DFT results

antimony pentoxide (C2/c) / r²SCAN / density: 6.63 g/cm³ / cohesive energy: 4.13 eV/atom [observed: density = 6.7 g/cm³, cohesive energy = 4.2 eV per atom]